Formula	Symmetry	Theory	Result
SrNi$_{2}$Pt	R-3m	r²SCAN	interband part of Im ε(ω) at a photon energy of 3 eV 8.9; interband part of Im ε(ω) at a photon energy of 5 eV 5.6
La$_{3}$In$_{4}$Ga$_{2}$	C2/m	r²SCAN	interband part of Im ε(ω) at a photon energy of 3 eV 15; interband part of Im ε(ω) at a photon energy of 5 eV 8.9
Y$_{3}$RuCu	Pmmn	r²SCAN	interband part of Im ε(ω) at a photon energy of 0.5 eV 60; interband part of Im ε(ω) at a photon energy of 0.75 eV 51; interband part of Im ε(ω) at a photon energy of 1 eV 37; interband part of Im ε(ω) at a photon energy of 1.25 eV 26; interband part of Im ε(ω) at a photon energy of 1.5 eV 24; interband part of Im ε(ω) at a photon energy of 2 eV 19
La5Ru3Ga2	I213	r²SCAN	interband part of Im ε(ω) at a photon energy of 3 eV 18; interband part of Im ε(ω) at a photon energy of 5 eV 8.1
SrAgGa$_{2}$Si	Imm2	r²SCAN	interband part of Im ε(ω) at a photon energy of 3 eV 17; interband part of Im ε(ω) at a photon energy of 5 eV 5.9
Hf$_{2}$NiPtCu$_{2}$Al$_{2}$	P-4m2	r²SCAN	interband part of Im ε(ω) at a photon energy of 0.5 eV 8.5; interband part of Im ε(ω) at a photon energy of 0.75 eV 18; interband part of Im ε(ω) at a photon energy of 1 eV 45; interband part of Im ε(ω) at a photon energy of 1.25 eV 37; interband part of Im ε(ω) at a photon energy of 1.5 eV 27; interband part of Im ε(ω) at a photon energy of 2 eV 13
YIn$_{2}$Sn	I-4m2	r²SCAN	interband part of Im ε(ω) at a photon energy of 3 eV 14; interband part of Im ε(ω) at a photon energy of 5 eV 5.2
Ba$_{3}$CaGa$_{3}$	P6$_{3}$/mmc	r²SCAN	interband part of Im ε(ω) at a photon energy of 0.5 eV 28; interband part of Im ε(ω) at a photon energy of 0.75 eV 22; interband part of Im ε(ω) at a photon energy of 1 eV 20; interband part of Im ε(ω) at a photon energy of 1.25 eV 18; interband part of Im ε(ω) at a photon energy of 1.5 eV 19; interband part of Im ε(ω) at a photon energy of 2 eV 18
Ti3ZnN	P63/mmc	r²SCAN	interband part of Im ε(ω) at a photon energy of 3 eV 14; interband part of Im ε(ω) at a photon energy of 5 eV 6.5
SrIrIn2	Cmcm	r²SCAN	interband part of Im ε(ω) at a photon energy of 0.5 eV 42; interband part of Im ε(ω) at a photon energy of 0.75 eV 31; interband part of Im ε(ω) at a photon energy of 1 eV 26; interband part of Im ε(ω) at a photon energy of 1.25 eV 22; interband part of Im ε(ω) at a photon energy of 1.5 eV 18; interband part of Im ε(ω) at a photon energy of 2 eV 13
Sr2PdIn2	C2/m	r²SCAN	interband part of Im ε(ω) at a photon energy of 0.5 eV 67; interband part of Im ε(ω) at a photon energy of 0.75 eV 41; interband part of Im ε(ω) at a photon energy of 1 eV 31; interband part of Im ε(ω) at a photon energy of 1.25 eV 21; interband part of Im ε(ω) at a photon energy of 1.5 eV 18; interband part of Im ε(ω) at a photon energy of 2 eV 13
CaMgPd$_{2}$Ga$_{2}$	P-3m1	r²SCAN	interband part of Im ε(ω) at a photon energy of 3 eV 5.7; interband part of Im ε(ω) at a photon energy of 5 eV 5.8
Ca$_{2}$Au$_{2}$AsP	P-6m2	r²SCAN	interband part of Im ε(ω) at a photon energy of 3 eV 14; interband part of Im ε(ω) at a photon energy of 5 eV 7.2
NiCu$_{2}$Au$_{2}$	C2/m	r²SCAN	interband part of Im ε(ω) at a photon energy of 0.5 eV 29; interband part of Im ε(ω) at a photon energy of 0.75 eV 23; interband part of Im ε(ω) at a photon energy of 1 eV 21; interband part of Im ε(ω) at a photon energy of 1.25 eV 23; interband part of Im ε(ω) at a photon energy of 1.5 eV 27; interband part of Im ε(ω) at a photon energy of 2 eV 18
Sc6CuIn2	P-62m	r²SCAN	interband part of Im ε(ω) at a photon energy of 3 eV 8.9; interband part of Im ε(ω) at a photon energy of 5 eV 5.3
Y$_{2}$CoPtAl$_{4}$	Amm2	r²SCAN	interband part of Im ε(ω) at a photon energy of 0.5 eV 45; interband part of Im ε(ω) at a photon energy of 0.75 eV 32; interband part of Im ε(ω) at a photon energy of 1 eV 21; interband part of Im ε(ω) at a photon energy of 1.25 eV 17; interband part of Im ε(ω) at a photon energy of 1.5 eV 23; interband part of Im ε(ω) at a photon energy of 2 eV 19
Ca$_{2}$GaSn	Amm2	r²SCAN	interband part of Im ε(ω) at a photon energy of 0.5 eV 2.6; interband part of Im ε(ω) at a photon energy of 0.75 eV 9.2; interband part of Im ε(ω) at a photon energy of 1 eV 7.1; interband part of Im ε(ω) at a photon energy of 1.25 eV 9.2; interband part of Im ε(ω) at a photon energy of 1.5 eV 15; interband part of Im ε(ω) at a photon energy of 2 eV 19
SrFeCoP$_{2}$	I-4m2	r²SCAN	interband part of Im ε(ω) at a photon energy of 3 eV 6.8; interband part of Im ε(ω) at a photon energy of 5 eV 8.2
ZrTi2Rh3	P4/mmm	r²SCAN	interband part of Im ε(ω) at a photon energy of 0.5 eV 67; interband part of Im ε(ω) at a photon energy of 0.75 eV 58; interband part of Im ε(ω) at a photon energy of 1 eV 39; interband part of Im ε(ω) at a photon energy of 1.25 eV 36; interband part of Im ε(ω) at a photon energy of 1.5 eV 30; interband part of Im ε(ω) at a photon energy of 2 eV 19
ZrCoPt$_{2}$	P4/mmm	r²SCAN	interband part of Im ε(ω) at a photon energy of 0.5 eV 26; interband part of Im ε(ω) at a photon energy of 0.75 eV 23; interband part of Im ε(ω) at a photon energy of 1 eV 27; interband part of Im ε(ω) at a photon energy of 1.25 eV 31; interband part of Im ε(ω) at a photon energy of 1.5 eV 31; interband part of Im ε(ω) at a photon energy of 2 eV 40
Ca$_{2}$LaRh$_{9}$	R-3m	r²SCAN	interband part of Im ε(ω) at a photon energy of 0.5 eV 122; interband part of Im ε(ω) at a photon energy of 0.75 eV 72; interband part of Im ε(ω) at a photon energy of 1 eV 58; interband part of Im ε(ω) at a photon energy of 1.25 eV 44; interband part of Im ε(ω) at a photon energy of 1.5 eV 36; interband part of Im ε(ω) at a photon energy of 2 eV 27
Sr2RhPdIn4	Amm2	r²SCAN	interband part of Im ε(ω) at a photon energy of 0.5 eV 48; interband part of Im ε(ω) at a photon energy of 0.75 eV 33; interband part of Im ε(ω) at a photon energy of 1 eV 28; interband part of Im ε(ω) at a photon energy of 1.25 eV 24; interband part of Im ε(ω) at a photon energy of 1.5 eV 17; interband part of Im ε(ω) at a photon energy of 2 eV 13
NiPtCu$_{6}$	P4/mmm	r²SCAN	interband part of Im ε(ω) at a photon energy of 3 eV 9.6; interband part of Im ε(ω) at a photon energy of 5 eV 5.2
Pd2AuBi2	Immm	r²SCAN	interband part of Im ε(ω) at a photon energy of 3 eV 17; interband part of Im ε(ω) at a photon energy of 5 eV 6.8